{"compound": "4H-carborundum", "system": "interstitial F complexed with interstitial C, lowest-energy configuration for each charge state", "method": "r2SCAN", "remark": "not checked against measurements", "lowest principal value of the elastic dipole (positive if it expands the crystal) (charge -3, Fermi level at the valence band top) [eV]": 13.6, "middle principal value of the elastic dipole (positive if it expands the crystal) (charge -3, Fermi level at the valence band top) [eV]": 29.6, "highest principal value of the elastic dipole (positive if it expands the crystal) (charge -3, Fermi level at the valence band top) [eV]": 44.6}